First-principles data

| crystal | space group | system | functional | remark | result |
|---|---|---|---|---|---|
| [Ti(OH)3(H2O)3] species in an aqueous medium | - | octahedral, one unpaired electron | B3LYP-D4/C-PCM with no outer waters | - | shortest Ti–OH bond length 1.934 Å; maximum Ti–OH bond distance 1.956 Å; shortest Ti–O(water) distance 2.189 Å; greatest titanium–oxygen bond length to an aqua ligand 2.383 Å |
| Ag3BO3 (silver orthoborate) | R32 | structure optimized with r2SCAN | r²SCAN + SOC + Boltzmann transport with a constant mean free path | the same calculation in r2SCAN missed its lab check; the lattice has imaginary phonons at 295 K in one or more functionals; a component's sign depends on the scattering that is assumed | 295 K ordinary Hall coeff. (low field, B along a, − for electrons, + for holes) 13.0 ×10⁻¹⁰ m³/C; low-field ordinary RH (295 K, H ∥ c) -74.9 ×10⁻¹⁰ m³/C; ordinary ⟨RH⟩ (295 K, B → 0, orientation average) -16.3 ×10⁻¹⁰ m³/C |
| amorphous InGaZnO4 (cooled at 270 K/ps) | - | Ga atom (neighbours O at 1.88, 1.89, 1.93, 1.93 and 2.06 Å; nearest metal Zn at 2.96 Å; 2.49 Å from the defect) at interstitial H (charge +1; as a hydroxyl; nearest metals Ga at 2.3 Å, In at 2.5 Å, Ga at 2.5 Å, Zn at 2.6 Å and Ga at 2.7 Å) | r2SCAN | not checked against measurements; a learned potential made the glass; without the cell's charged background, about 0.2 eV higher per unit of positive charge; with the core hole its sign may differ | ΔEB(Ga 1s, initial state) with respect to the pristine-film Ga average 0.04 eV; initial-state Ga 1s core-level binding energy shift relative to the same atom in the defect-free structure 0.47 eV |
| monoclinic zirconia | - | complex of F substituting for O and a vacant O site (F_O–Va_O), charge -1, on the O site with 4 Zr at 2.15 to 2.27 Å and the O site with 3 Zr at 2.05 to 2.16 Å, atom: F with 3 Zr at 2.13 to 2.28 Å and 3 O at 2.54 to 2.71 Å, part of the defect | HSE06 ΔSCF on r²SCAN geometries | such values missed their lab check, which had only other elements | F 1s BE shift referenced to the fluorine-on-oxygen defect with charge +1 -0.77 eV |
| the gas-phase reaction Rh2Cl2(CO)4 → Rh2Cl2(CO)3 + CO | - | - | ωB97M-V//PBE0-D3(BJ) | not checked against measurements | reaction enthalpy ΔrH at T = 298 K 191.0 kJ/mol |
| α-quartz SiO2 | P3221 | Al on Si's site next to interstitial H, charge -1, spin 1/2, about C1 symmetry, nucleus: O with 2 Si at 1.61 to 1.62 Å, 2.45 Å from the atom with the most spin | r²SCAN on HSE06 geometries | this charge is never the stable one | e²qQ/h for ¹⁷O -5.17 MHz; N↑ − N↓ in the atom's Voronoi cell 0.021 electrons |
| the aqueous cleavage of the B-F bond of [B(OH)F2-F]⁻ by water | - | 3 further explicit waters, in pure water, dissociative path | DLPNO-CCSD(T)/CBS//B3LYP-D4 plus ωB97M-V/SMD solvation | this method missed its lab check; the change with temperature is unreliable; rough, as its top isn't a saddle | log10 of the per-bond transition state theory rate in s⁻¹ at 80 °C in pure H2O -2.2; log10 of the per-bond transition state theory rate in s⁻¹ at 160 °C in pure H2O -0.6 |
| amorphous Si3N4 with 4.3 NH2 and 4.3 NH per 100 Å² of surface | - | reaction N-H* + Hf(MeCp)2Me(OMe) → N-Hf(MeCp)2Me* + MeOH (Hf(MeCp)2Me(OMe) = methoxo(methyl)bis(methylcyclopentadienyl)hafnium) at a full inhibitor layer of acetylacetone (enol) (bound by Hacac + NH2* → C5H7O2* + NH3; 3.4 per nm²), less one molecule per cell,, supercell area of 1.16 nm² | HSE06-D3(BJ)//r²SCAN+rVV10 | not checked against measurements; its edge-sharing tetrahedra may be unusually reactive; one patch of a glass that a learned potential made; the slab has a lower form | energy of the separated products relative to the separated reactants 1.60 eV |
| amorphous Al2O3 surface bearing 7.2 OH groups per nm² | - | Mo(CO)6 adsorbed on a full inhibitor layer of methanethiol (bound by MeSH + OH* → CH3S* + H2O; 4.5 per nm²), less one molecule per cell,, cell footprint 1.11 nm², gas pressure set to 10 Pa | transition-state theory on ωB97M-V//r²SCAN+rVV10 | not checked against measurements; one patch of a glass that a learned potential made; the slab has a lower form; with estimated vibrations | log10 of the equilibrium fractional coverage by the intact molecule at 250 °C, ignoring reactions -5.8 |
| gaseous OsCl3⁺ | - | triplet, cation of: osmium trichloride | ωB97X-D3(BJ) | - | stockholder (Hirshfeld) charge on Os 0.49 e; q_Hirshfeld per Cl atom 0.17 e; integrated spin density on the Os atom (Hirshfeld partitioning) 1.50; Hirshfeld spin density on each chlorine atom 0.17 |
| amorphous In-Ga-Zn-O (In:Ga:Zn = 1:2:1) | - | Ga atom (bonded to 4 O; 2.86 Å from the defect) at interstitial H (charge -1; as a hydroxyl; nearest metals In at 2.6 Å, Ga at 2.6 Å, In at 2.6 Å, Ga at 2.9 Å and Ga at 3.3 Å) | r2SCAN | such values missed their lab check; a learned potential made the glass; metals trap two of the electrons, and in HSE06 such forms are almost never as stable as charge +1; includes a lasting rearrangement of the glass | ⁷¹Ga C_Q 8.2 MHz; η (EFG) 0.56 |
| pristine molybdenum (110) substrate | - | C atom (bonded to O and W; one of 3 alike) of intact adsorbed W(CO)6, 0.89 nm⁻² coverage | r²SCAN+rVV10 | partly dissociated, with a bond stretched by over 18% | internuclear distance of the carbon-oxygen bond 1.14 Å; internuclear distance of the carbon-tungsten bond 2.01 Å; z coordinate relative to the highest non-hydrogen atom of the slab without adsorbate 3.6 Å |
| BaRhIn2 | Cmcm | r2SCAN-optimized geometry with lattice parameters a < c < b | PBEsol | - | ballistic conductance per unit area across the (111) plane 0.420 ×10¹⁵ S/m² |
| RbC8 | Fddd | r2SCAN structure, axes a < b < c | HSE06 | - | ballistic conductance per unit area across the (111) plane 0.391 ×10¹⁵ S/m² |
| amorphous In-Ga-Zn-O (In:Ga:Zn = 1:1:2) | - | O atom (bonded to 2 In, 1 Ga and 1 Zn; 2.99 Å from the defect) at interstitial H (charge -1; as H on metal; nearest metals Zn at 1.5 Å, In at 2.0 Å, In at 3.3 Å, Zn at 3.6 Å and In at 3.7 Å) | LAK on r²SCAN geometries | such values missed their lab check; a learned potential made the glass; usually not the lowest form at this charge; includes a lasting rearrangement of the glass; the sign means little, as η is near 1 | oxygen-17 quadrupolar coupling C_Q -1.39 MHz |
| 4H-silicon carbide | - | P substituting for Si (P_Si), 4H structure, k site of the Si sublattice, defect charge +1, phonon-carrier scattering excluded, isotropic average | PBEsol (partly with r²SCAN force constants) + T-matrix and Boltzmann transport | the same calculation in r2SCAN missed its lab check on dopants that give free carriers; the defect's scattering is probably a little low | κL at room temperature with 1 × 10¹⁷ defects/cm³ 425 W/m·K; 300 K lattice thermal conductivity at a defect density of 1E18 cm-3 425 W/m·K; lattice thermal conductivity at room temperature for a defect concentration of 1 × 10¹⁹ cm⁻³ 424 W/m·K; κL at room temperature with 1 × 10²⁰ defects/cm³ 408 W/m·K; lattice thermal conductivity at room temperature for a defect concentration of 1 × 10²¹ cm⁻³ 325 W/m·K |
| bare silver (111) facet | - | etch step SF6(g) → 3 F (each on 2 Ag) + SF3 (near the surface, with no covalent bond to it), where the SF3 is held as a cation (SF6 breaking its S-F bond), cell area 1.15 nm² | RPBE//r²SCAN+rVV10 | not checked against measurements | binding energy of the reactant on the surface before reaction (negative if bound) 0.17 eV; product energy with respect to the separated reactants -0.75 eV |
| (Al, F) co-doped rutile TiO2 with 1 Al replacing Ti and 1 F replacing O in 8 formula units | - | lowest-energy configuration found, (110) film under +2% biaxial strain, space group P1 | HSE06 on r²SCAN+rVV10 geometries | not checked against measurements | computed Eg 3.67 eV |
| Ta-site vacancy at the Si/Ta-terminated surface of the CuAl2-type Ta2Si(110) slab | - | bulk-terminated, minimum-surface-energy termination | r2SCAN | not checked against measurements; this ideal face wouldn't be stable in equilibrium | hop-rate prefactor along [001] (Vineyard, harmonic approximation) 33 THz; abs(ν‡), imaginary mode at the transition state, along [001] 1.6 THz |
| gas-phase reaction Al(N(CH3)2)Br2 → AlBr2 + N(CH3)2 | - | - | PBE0-D3(BJ) | not checked against measurements | reaction enthalpy ΔrH at T = 298 K 361.0 kJ/mol; reaction entropy change, ΔSr, at 298 K and 1 bar 192 J/(mol K) |
| the reaction CHCHCHC* + O* → CCHCHC* + OH* on Ir(111) | - | - | optB88-vdW//rev-vdW-DF2 | not checked against measurements | ΔE of reaction with adsorbates at infinite separation 0.04 eV |
| a-HfO2 on a-Al2O3 | - | O atom (bonded to 1 Al at 1.77 Å and 2 Hf at 2.03 to 2.17 Å; 0.2 Å into the amorphous Al2O3 from the interface) in a stack | r²SCAN ΔSCF on HSE06 geometries | atoms' shifts narrowly missed their lab check; one small model of the interface; the band offset between the layers probably has the wrong sign | O 1s chemical shift from the average binding energy in the bulk-like region of the amorphous HfO2 0.13 eV |
| BuOH adsorbed on amorphous HfO2 with 6.7 OH per nm² | - | coverage 0.84 per nm², intact | r²SCAN+rVV10 | one small patch, and a learned potential made the glass | shortest bond length between an O atom of the adsorbate and an Hf atom of the surface 2.26 Å; closest H···O hydrogen-bonding contact from adsorbate O-H to the acceptor O 1.67 Å; largest change in O–H bond distance upon adsorption 0.043 Å |
| elementary step CH3CH2OH* + Cl* → CH3CH2O* + HCl* on Ni(111) | - | - | optB88-vdW//rev-vdW-DF2 | the same calculation in rev-vdW-DF2 missed its lab check | E_act vs. separately adsorbed reactants 1.27 eV |
| cementite-type Pd3Si | - | r2SCAN-optimized geometry with lattice parameters c < a < b | r²SCAN + SOC + Boltzmann transport with a constant relaxation time | the same calculation in r2SCAN missed its lab check on Hall coefficients for a constant mean free path | 295 K ordinary Hall coeff. (low field, B along a, − for electrons, + for holes) 13.0 ×10⁻¹⁰ m³/C; low-field ordinary Hall constant at 295 K for a field applied along the b direction (positive if hole-like) -11.9 ×10⁻¹⁰ m³/C; low-field ordinary RH (295 K, H ∥ c) 8.33 ×10⁻¹⁰ m³/C; ordinary ⟨RH⟩ (295 K, B → 0, orientation average) 3.15 ×10⁻¹⁰ m³/C |
| TiAl3 (titanium trialuminide) | I4/mmm | Zn diffusion via vacancies, substituting for Al, as a complex with a vacant Al site | RPBE on r²SCAN geometries | not checked against measurements; the host rearranges differently round the pair and the lone vacancy | impurity–vacancy binding energy (positive if attractive) 0.12 eV |
| wurtzite GaN with Sr on 4.17% of the cation sites and Ti on 4.17% of the cation sites | - | stress-free, one quasi-random Ga44Sr2Ti2N48 cell, single domain | r2SCAN | not checked against measurements | e33 0.78 C/m2; e31 -0.36 C/m2; e15 -0.28 C/m2; e31,f -0.59 C/m2 |
| W (tungsten) | Im-3m | interstitial He atom at a coherent twin interface on the (112) plane | r2SCAN | not checked against measurements; may not be converged with the cell's size | E_seg at the most favorable fault site, negative for attraction to the fault -1.146 eV |
| bare TiN (100) substrate | - | Si atom (bonded to N and 3 C) of intact adsorbed trimethyl(pyrrolidino)silane, 0.86 nm⁻² coverage | r²SCAN+rVV10 | - | internuclear distance of the silicon-nitrogen bond 1.78 Å; shortest Si–C bond 1.87 Å; largest bond length d(Si–C) 1.88 Å; z coordinate relative to the highest non-hydrogen atom of the slab without adsorbate 3.3 Å |
| 3.12 cat.% La + 3.12 cat.% Ga co-doped tetragonal ZrO2 (P42/nmc) with compensating O vacancies on 1.56% of O sites | - | no applied stress, one SQS realization with cell contents Zr30LaGaO63 | LDA | not checked against measurements | smallest pseudocubic lattice constant 5.058 Å; intermediate pseudocubic lattice constant 5.066 Å; longest cell edge in the pseudocubic setting 5.078 Å |
| gas-phase dissociative electron attachment e⁻ + SnMeF3 → SnF3 + CH3⁻ | - | - | B2GP-PLYP-D3(BJ)//ωB97X-D3(BJ) | not checked against measurements | 0 K thermochemical limit for the reaction 3.07 eV |
| initially clean RuAl(110) after adsorption of 4.0 Br atoms per nm² | - | removal of one surface atom as Ru(g), cell area 1.00 nm² | rev-vdW-DF2//r²SCAN+rVV10 | not checked against measurements; an upper bound; r2SCAN+rVV10's magnetism here may be an artefact | ΔE_rem (minimum over sites found, any ligands supplied by the surface) 7.54 eV |